Computed values

* zinc-blende BP, hydrogen substitutional on phosphorus (H_P), charge state -1, 1 unpaired electron, off-center H: DFT-HSE06 (remark: from a small supercell, whose images affect the defect strongly) H–B distance (4th nearest B among the neighbors of H and of its original site) 2.55 Å, k_stretch(H–B) for the 4th closest B to H among those adjacent to it or to its initial site 0.8 eV/Å², d(H–P) for the 2nd–3rd closest P neighboring H or its starting site 2.57 Å, longitudinal force constant between H and each of the 2nd to 3rd nearest P atoms neighboring it or its starting site 1.1 eV/Å²
* a-Si₂N₂O terminated by NH₂ (1.7 nm⁻²), OH (3.4 nm⁻²) and NH (3.4 nm⁻²), O atom (bonded to Si of the surface) of reacted O2 (split into O (on N) and O (on Si)), adsorbate coverage of 0.85 per nm²: r2SCAN+rVV10 (remark: one small patch, and a learned potential made the glass; the surface is metastable, as it has a lower form; other products may be lower) distance from adsorbate O to the bonded surface Si atom 1.64 Å, vertical position with respect to the top non-H surface atom prior to adsorption -1.0 Å
* β-Si₃N₄, pair made of a magnesium substitutional on silicon and a silicon-on-nitrogen antisite defect (Mg_Si–Si_N), lowest-energy structure taken separately for each charge: DFT-r2SCAN (remark: the supercell may bias an open shell's anisotropy; not checked against measurements) lowest eigenvalue of the elastic dipole tensor in charge state 0 (positive for lattice expansion) -1.9 eV, intermediate eigenvalue of the elastic dipole tensor in charge state 0 (positive for lattice expansion) 12.4 eV, maximum eigenvalue of the elastic dipole tensor Pij for q = 0 (positive = expansive) 22.4 eV
* elementary step SiF* + H* → HF* + Si* on CoSi₂(110) with mixed Co/Si termination: RPBE//rev-vdW-DF2 (remark: not checked against measurements) reaction energy for separately adsorbed reactants and products 1.68 eV
* amorphous phase of In-Ga-Zn-O with 5:1:3 cation stoichiometry, hydroxyl's O at an O vacancy holding two H (charge +2): HSE06 ΔSCF on r2SCAN geometries (remark: a learned potential made the glass; without the cell's charged background, about 0.2 eV higher per unit of positive charge; some sites include a lasting rearrangement of the glass) average O 1s chemical shift from the mean oxygen binding energy in the defect-free film (6 sites) 1.41 eV, ΔBE(O 1s) relative to the O mean in the defect-free film (min of 6 sites) 0.98 eV, O 1s core-level binding energy shift relative to the O average in the defect-free film (maximum over 6 sites) 1.68 eV, average O 1s chemical shift for oxygen bonded to 3 In (3 sites, relative to the mean oxygen binding energy in the defect-free film) 1.26 eV, O 1s core-level shift (CLS) from the mean O 1s binding energy of the defect-free film, averaged over the 3 sites with 1 In and 2 Zn nearest neighbours 1.57 eV
* an O vacancy near the interface of amorphous ZrO2 on amorphous Al2O3, 0.9 Å into the amorphous Al2O3 from interface 1, total charge +2, reaction: H in the O vacancy + H on a nearby anion → the vacancy + H2: DFT-r2SCAN (remark: one path at one site in one model; the products have a lower arrangement; only H's modes are counted; not checked against measurements) ΔE_ZPE‡ (forward, H) -0.152 eV, ZPE correction to the forward barrier (D) -0.108 eV, zero-point vibrational energy correction to the reverse activation barrier, ordinary hydrogen (¹H) -0.023 eV, ZPVE correction to the reverse reaction barrier with D -0.016 eV, ZPE(final state) − ZPE(initial state), H isotope -0.129 eV, zero-point energy contribution to ΔE of reaction, with deuterium -0.091 eV
* second transition state in the aqueous cleavage of the Hf-O bond of Hf(OH)₃-OHf(OH)₃ (a cluster model of HfO₂) by HF₂⁻ with NH₄⁺, 3 further explicit waters, etchant at 1 mol/L, its parts already together, a path on which the metal first binds the new group; at this point: Hf-F forms: B3LYP-D4/C-PCM length of the Hf–O bond to the leaving group 2.177 Å, absolute value of the imaginary frequency 97 cm⁻¹, Hf-F distance (forming bond) 2.825 Å, angle between the forming bond and the leaving-group bond 62 deg
* Si (space group Fd3̄m), interstitial Ti at a vacancy Frank partial dislocation, Burgers vector 1/3⟨111⟩, line along ⟨110⟩, fault plane (111), core structure: 5/7 ring, with every atom fourfold, one defect per 15.4 Å of line: DFT-r2SCAN (remark: an electronic state is unsure) Ti nearest-neighbour distance at the dislocation core (q = +1) 2.42 Å, Löwdin atomic charge of Ti at the dislocation core (defect charge state +1) 0.59 e, m_Hirshfeld(Ti) at the dislocation core, q = +1 0.61 μB, distance from the dislocation core center to the most stable site, q = +1 1.8 Å, excess Voronoi volume, in the undecorated dislocation core, of the lowest-energy site for defect charge +1 2.8 %